Calculated properties

[PBEsol] AgSn4 (space group P-6m2, No. 187) (remark: doubtful): density of states within about 0.2 eV of the Fermi energy = 0.398 states/eV per atom
[MACE-MPA-0 (machine-learned potential)] AlGa2InO6 (space group R3, No. 146): wavenumber of the lowest-lying optical phonon at the Brillouin zone centre (negative if imaginary) = 142.9 1/cm
[GW (G0W0 from PBE)] AlInO3 (space group R32, No. 155): calculated VBM–CBM gap = 4.26 eV
[SevenNet-0+D3(BJ) (machine-learned potential)] In3SSe2 (space group Cm, No. 8): wavenumber of the lowest-lying optical phonon at the Brillouin zone centre (negative if imaginary) = 28.65 1/cm